{"compound": "LaY5Al2O12", "space_group": "Cm", "method": "DFT (r2SCAN)", "smallest first-neighbour distance of aluminum [Å]": 1.760, "distance from aluminum to the furthest atom in its first coordination sphere [Å]": 1.781}
{"compound": "Ta3SeI7", "space_group": "#186", "system": "at p = 2 GPa", "method": "PET-MAD-S 1.6+D3(BJ) (machine-learned potential)", "remark": "without LO-TO splitting", "ω_max(Γ) [cm^-1]": 286}
{"compound": "HfSnS4", "space_group": "P3m1", "method": "GW (G0W0@LDA)", "calculated min. direct gap [eV]": 2.659}
{"compound": "CaH4ZnO4", "system": "2D form", "method": "HSE03", "conduction band minimum below the vacuum level [eV]": 1.34}
{"compound": "Ta3Ti2C5", "space_group": "#12", "system": "[010] axis strained uniaxially by -1.5%", "method": "DFT (r2SCAN)", "lattice parameter along the a axis [Å]": 9.894, "cell length b [Å]": 4.357, "lattice parameter c [Å]": 6.996, "D_calc [g/cm^3]": 10.87, "nearest-neighbor distance averaged over all atoms [Å]": 2.179, "smallest first-neighbour distance of tantalum [Å]": 2.178}
{"compound": "Li2ZrN2", "space_group": "#164", "method": "GW (G0W0@PBE)", "calculated min. direct gap [eV]": 3.200}
{"compound": "Co2GaAl", "space_group": "#123", "system": "+1.6% equibiaxial strain in (100), other strain components zero", "method": "PET-MAD-S 1.6 (machine-learned potential)", "lowest optical-branch frequency at the BZ center (negative for an imaginary mode) [cm^-1]": 183.8}
{"compound": "CdInS2Cl", "space_group": "P2/m", "method": "DFT (PBE)", "average electron effective mass [m0]": 0.20}
{"compound": "MgSn3O4", "space_group": "#123", "method": "MACE-MPA-0 (machine-learned potential)", "remark": "doubtful: it relaxed to a cell whose proportions differ from the given one's by over 8%", "lowest optical-branch frequency at the BZ center (negative for an imaginary mode) [cm^-1]": -217.3}
{"compound": "YSeH", "space_group": "#187", "method": "DFT (PBEsol)", "atomic volume [Å³ per atom]": 15.9}
{"compound": "Au3In4Sn2", "space_group": "#164", "method": "DFT (PBEsol)", "atomic volume [Å³ per atom]": 23.8}
{"compound": "Co2Pt3Si10", "space_group": "#139", "system": "at p = 1.5 GPa", "method": "DFT (r2SCAN)", "ΔV/V_0 [%]": -0.822}